Q: What does MACE-MPA-0 (machine-learned potential) give for Sb2 Se2 Sn2 Te3 [Cm, no. 8]?
A: The E_form is -0.22 eV/atom.

Task: estimate the DFT (PBEsol) result for W3Mo [Pm-3n].
Answer: volume 15.9 Å^3/atom

Q: What does r²SCAN+D3(BJ) give for Ag1 Al1 P2 S1 Se5 [P1, no. 1] (remark: doubtful)?
A: The hole eff. mass (directional harmonic avg.) is 0.655 mₑ.

Task: estimate the DFT (PBEsol) result for Mg4 S1 Se1 Te2 [Pmm2, no. 25].
Answer: mean high-frequency relative permittivity 5.143 and direction-averaged n(0) 2.268